rev-vdW-DF2 predicts that Hf6Sb2As in P-62m has an electronic density of states near the Fermi level (within about 0.2 eV) of 0.818 states/eV per atom.